magnesium cadmium telluride MgCdTe2 in R3m, (11-20) slab, thickness t = 4.6 Å by HSE06 → electron affinity 3.0 eV